Computed values

| Compound | Symmetry | System | Method | Remark | Result |
|---|---|---|---|---|---|
| alpha-Al2O3 | R-3c | Ga on Al's site next to N on O's site, charge +3 | DFT-r2SCAN | such values missed their lab check | initial-state O 1s binding-energy shift from the perfect crystal (one atom 2.1 Å from the defect's centre) 1.58 eV; initial-state O 1s binding-energy shift from the perfect crystal (one atom 2.2 Å from the defect's centre) 4.16 eV; initial-state O 1s binding-energy shift from the perfect crystal (mean over 2 atoms 2.3 Å from the defect's centre) 1.55 eV; initial-state O 1s binding-energy shift from the perfect crystal (one atom 2.5 Å from the defect's centre) 1.48 eV; initial-state O 1s binding-energy shift from the perfect crystal (one atom 2.8 Å from the defect's centre, the lower in value of 2 sorts there) 1.03 eV; initial-state O 1s binding-energy shift from the perfect crystal (one atom 2.8 Å from the defect's centre, the higher in value of 2 sorts there) 4.18 eV |
| amorphous indium-gallium oxide (1:5 In:Ga) | - | O atom (bonded to 3 Ga; 3.02 Å from the defect) at interstitial H (charge -1; as H on metal; nearest metals Ga at 1.6 Å, In at 2.1 Å, Ga at 3.0 Å, Ga at 3.0 Å and Ga at 3.3 Å) | DFT-r2SCAN | such values missed their lab check; a learned potential made the glass; usually not the lowest form at this charge | quadrupole coupling C_Q of ¹⁷O 4.83 MHz; field-gradient asymmetry η 0.75 |
| gaseous PMe2(SiMe3) | - | name: dimethyl(trimethylsilyl)phosphine | G0W0@ωB97X-D3(BJ)//ωB97X-D3(BJ) | - | binding energy of occupied level 7 (counted from the highest, with levels of like energy grouped) 14.3 eV; binding energy of occupied level 8 (counted from the highest, with levels of like energy grouped) 14.6 eV; binding energy of occupied level 9 (counted from the highest, with levels of like energy grouped) 14.9 eV; binding energy of occupied level 10 (counted from the highest, with levels of like energy grouped) 15.4 eV; binding energy of occupied level 11 (counted from the highest, with levels of like energy grouped) 17.9 eV |
| amorphous InGaZnO4 with 6.9 OH per nm² | - | band of the O-H stretch of hydrogen-bonded OH bonded to Ga and In (the higher in wavenumber of 2 such; one mode per cell) at the reacting site after the step O-H* + MoO2Cl2 → O-MoO2Cl* + HCl, 1.2 nm² cell | rev-vdW-DF2 | not checked against measurements; one small patch, and a learned potential made the glass; the product may have lower forms | infrared intensity (per cell, field normal to the surface) 82 km/mol |
| the gas-phase dissociation Co(SiH3)(CO)3⁻ (rearranged) → Co(CO)3⁻ + SiH3 | - | - | ωB97M-V//ωB97X-D3(BJ) | not checked against measurements; the double hybrid and the other functionals disagree | dissociation energy at 0 K 2.78 eV |
| the reaction CO* → C* + O* on Al-terminated RuAl(100) precovered with 11.2 CO per nm² | - | 1.07 nm² cell | rev-vdW-DF2 | this method missed its lab check on clean surfaces' barriers; the surface itself rearranges; it binds differently on the clean surface | energy of the transition state less that on the clean surface, both relative to the gas 2.12 eV |
| amorphous gallium-zinc oxide (1:5 Ga:Zn) | - | Ga atom (bonded to 4 O; 2.96 Å from the defect) at interstitial H (charge -1; as H on metal; nearest metals Zn at 1.6 Å, Ga at 2.6 Å, Zn at 2.7 Å, Zn at 3.0 Å and Ga at 3.0 Å) | DFT-r2SCAN | not checked against measurements; a learned potential made the glass; usually not the lowest form at this charge; includes a lasting rearrangement of the glass; without the cell's charged background, about 0.2 eV higher per unit of positive charge; with the core hole its sign may differ | initial-state Ga 1s binding-energy shift (relative to its element's mean in the defect-free film) 0.16 eV; initial-state Ga 1s binding-energy shift (relative to the same atom without the defect) 0.07 eV |
| dimerized Si(100) (2×1) with a monolayer of F, one on each dimer atom | - | Cl atom (bonded to Al) of intact adsorbed AlMe2Cl, coverage 0.85 per nm² | PBEsol ΔSCF on r2SCAN+rVV10 geometries | its lab check passed, but had no case like this; at best metastable, as a reacted form is lower | core-level Cl 2p3/2 binding energy (from the vacuum level of the adsorbate-free surface, calibrated to one measured line) 204.35 eV |
| bixbyite-type Y2O3(111) prefluorinated with 3.1 F/nm² in bridge sites, after uptake of 3.1 HF/nm² | - | reaction HF(g) → HF(surface, split or whole), 1.94 nm² cell | RPBE//r2SCAN+rVV10 | not checked against measurements; a rebuilt layer, which a real surface needn't reach | mean reaction energy (from zero up to this coverage) -1.64 eV; mean reaction energy (from 2.1 per nm² up to this coverage) -1.63 eV |
| diamond-cubic germanium | - | O(i)-Sb(Ge) pair, at the measured lattice, charge +1, atom: O with 2 Ge at 1.79 to 1.80 Å, part of the defect | PBEsol ΔSCF on r2SCAN geometries | such values missed their lab check; one k-point can split like atoms by about 0.3 eV | core-level O 1s binding-energy shift (relative to interstitial O at charge 0) 0.29 eV |
| CH2CH2I* dissociation to C2H4* + I* at the (0001) surface of ruthenium | - | - | harmonic transition-state theory on r2SCAN+rVV10//rev-vdW-DF2 | the same calculation in rev-vdW-DF2 missed its lab check on barriers; no saddle, as the path falls straight to the products; a reactant or product has no intact minimum | log10 of the backward rate constant in s⁻¹ (300 °C, per site at unit coverages) -9.2 |
| a 6-atom Co cluster on α-cristobalite SiO2(101) with 2.4 OSiMe3 and 2.4 OH per nm² | - | lowest form found, unreacted with the surface | r2SCAN+rVV10 | this method missed its lab check; may include a change of the surface itself; an atom lies within the surface; rests on an intact structure that is metastable against reacting with the surface | binding energy per atom against free atoms (positive if bound) 2.62 eV; energy to split into adsorbed clusters of 4 and 2 atoms 2.91 eV; energy to split into adsorbed clusters of 3 and 3 atoms 3.53 eV |